Computed values

At the DFT-r2SCAN level, InAlGa₂N₃P (Pm) (-3% equibiaxial strain in (001)) shows an a of 5.459 Å, a unit-cell parameter b of 3.326 Å, a unit-cell edge length c of 6.030 Å, a mass per unit volume of 5.373 g/cm^3, an average distance from each atom to its closest neighbor of 1.993 Å and a shortest In nearest-neighbour distance of 2.097 Å.